Computed values

Crystal	Symmetry	Theory	Computed band gap [eV]
HgZnPO4	P-1, triclinic	HSE06 hybrid DFT	4.46